- zinc-blende SiGe (F-43m), vacancy of Ge, an ordered alloy, net spin 0 μB at charge 0 and 1 μB at charge -1: HISS (remark: the same atoms are lower as another defect; a lower electronic state was found; the spin is unsure; such values missed their lab check) emission FWHM at 0 K for electron capture in charge state 0 0.13 eV, emission FWHM at 0 K for hole capture in charge state -1 0.09 eV
- Hf0.5Zr0.5O2 in the monoclinic P21/c phase, in-plane lattice fixed to the polar phase's (001) plane at -3% biaxial strain, most stable orientation of this phase, one Hf16Zr16O64 special quasirandom structure: DFT-r2SCAN (remark: not checked against measurements) mean strain-clamped static permittivity, electronic plus ionic 17.7, ε_⊥ at constant strain (long axis ∥ film normal, twofold axis in the film plane) 15.2, ε_∞ (mean) 4.74, smallest principal component of the clamped static dielectric tensor 14.9, middle eigenvalue of the static dielectric tensor at fixed strain 18.6, largest eigenvalue of the static dielectric tensor at fixed strain 19.6
- atomic P overlayer on Si-terminated IrSi(011), with axes b < a < c, cell cross-section 1.57 nm^2: r²SCAN+rVV10//rev-vdW-DF2 (remark: not checked against measurements; lies above a mixture of thinner and denser layers in rev-vdW-DF2) mean reaction energy per adsorbate for forming the adlayer from PH3(g) and H2(g), at 2.5 nm⁻² -1.02 eV, mean reaction energy per adsorbate for forming the adlayer from PH3(g) and H2(g), at 12.7 nm⁻² -0.68 eV
- tetragonal Zr2Au (I4/mmm), r2SCAN-optimized geometry: DFT-PBEsol (remark: the lattice has imaginary phonons at 295 K in one or more functionals) specific Sharvin conductance, (001) plane 0.425 ×10¹⁵ S/m², specific Sharvin conductance, (100) plane 0.416 ×10¹⁵ S/m², specific Sharvin conductance, (110) plane 0.395 ×10¹⁵ S/m², specific Sharvin conductance, (101) plane 0.414 ×10¹⁵ S/m², specific Sharvin conductance, (111) plane 0.401 ×10¹⁵ S/m²